DFT results

InAlS$_3$ (space group R$\bar{3}$c)
functional: MACE-MPA-0 (machine-learned potential)
lowest optical phonon frequency at Γ (imaginary shown as negative): -79.85 cm^-1